Calculated properties

compound & symmetry & case & method & average outward movement of the atoms coordinating the defect site [Å] & largest displacement magnitude among host-lattice atoms [Å] \\
\hline
ScSbO4 & I41md & neutral Sc-on-Sb antisite, 24-atom cell & r²SCAN & 0.074 & 0.143 \\
orthorhombic BaMgAl2Si & Imm2 & neutral Mg_Al defect (4-fold site), 25-atom cell & r²SCAN & 0.079 & 0.091 \\
cubic Ba4SrSn3O12 & Im-3m & neutral V_Ba defect, 40-atom cell & PBEsol & 0.194 & 0.242 \\
tetragonal Sr2Zn4AlGe3 & P-4m2 & neutral V_Sr defect, 30-atom cell & r²SCAN & -0.043 & 0.087 \\
rhombohedral Nb2VWC3 & R3m & neutral Nb_W defect, 28-atom cell & r²SCAN & 0.027 & 0.041 \\
rhombohedral Al2NP & R3m & neutral V_P defect, 52-atom cell & r2SCAN+D3(BJ) & -0.218 & 0.363 \\
trigonal Pd2AuSnSb & P3m1 & neutral Au_Sb defect, 30-atom cell & r²SCAN & 0.021 & 0.167 \\
rhombohedral In2Ga2STe3 & R3m & neutral Ga_Te defect (next to 6 Ga), 32-atom cell & r²SCAN & -0.287 & 0.474 \\